First-principles data

crystal & space group & system & method & Seebeck coefficient at 600 K and a carrier concentration of 1e+18 cm⁻³ [μV K⁻¹] & Seebeck coefficient at 600 K and a carrier concentration of 1e+19 cm⁻³ [μV K⁻¹] & Seebeck coefficient at 600 K and a carrier concentration of 1e+20 cm⁻³ [μV K⁻¹] & Seebeck coefficient at 600 K and a carrier concentration of 1e+21 cm⁻³ [μV K⁻¹] \\
\hline
rhombohedral KLaO2 & R-3m & electrons & r2SCAN with spin–orbit coupling & -665 & -467 & -272 & -107 \\